With r²SCAN, we obtain for a dilute Pb impurity in rock-salt hafnium mononitride a heat of solution of Pb on N's site of 8.97 eV, a heat of solution of Pb on N's site at saturation of 8.97 eV and a change of volume by one atom of Pb on N's site of 25.6 Å³.